Calculated properties

Ga-site Rh in Ga1 N1 (charge -1, spin 3/2, about C3v symmetry, nucleus: Ga with 4 N at 1.95 Å, 5.19 Å from the atom with the most spin) was studied in PBEsol on HSE06 geometries (remark: the isotropic part lacks core polarization), where its isotropic hf interaction constant a of ⁶⁹Ga equals 9.72 MHz and its ⁶⁹Ga anisotropic hyperfine parameter b (A∥ = a + 2b) equals 0.52 MHz.